DFT results

RPBE//rev-vdW-DF2 gives Sc(N(CH3)2)3 adsorbed on Al/Sc-terminated Al3Sc(111) precovered with 3.4 N(CH3)2 per nm² (periodic surface cell of 2.03 square nanometres) (remark: the same calculation in rev-vdW-DF2 missed its lab check on clean surfaces; the layer rearranges into a higher form than its reference, and a lower one may exist; an adsorbed state may be short-lived) an adsorption energy, with more negative values meaning stronger binding of 2.16 eV and a coverage-induced change in adsorption energy from the clean surface (positive if weaker) of 2.90 eV.